bare Cu(111) versus methylated amorphous SiO2 (a model of SiOCH), with 2.8 Si-CH3 and 1.4 OH per nm², initial uptake of dicarbonyl(cyclopentadienyl)(ethyl)ruthenium with no inhibitor, precursor at 10 Pa by transition-state theory on optB88-vdW//r2SCAN+rVV10 (no better than guessing on published processes) (remark: r2SCAN+rVV10 missed its lab check on sticking probabilities; first steps on ideal surfaces, not a film's selectivity; one patch of a glass that a learned potential made; the limits are for a further step that takes 1 s or no time; the slab may have a lower form; this approach missed its lab check on selectivity; uptake on Cu(111) may be too low) → lower bound on the uptake rate on Cu(111) relative to that on SiOCH at 150 °C, as log10 3.3, lower bound on the uptake rate on Cu(111) relative to that on SiOCH at 250 °C, as log10 1.6, lower bound on the uptake rate on Cu(111) relative to that on SiOCH at 350 °C, as log10 -0.7, upper bound of log_10(r_Cu(111)/r_SiOCH), r = uptake rate, at 150 °C 8.2, upper bound of log_10(r_Cu(111)/r_SiOCH), r = uptake rate, at 250 °C 5.6, upper bound of log_10(r_Cu(111)/r_SiOCH), r = uptake rate, at 350 °C 4.0